Cd4ZnS4Se (R3m) was studied in Stillinger-Weber (force field), where its lowest q = 0 optical phonon frequency ν_opt (minus sign if imaginary) equals 51.88 cm-1.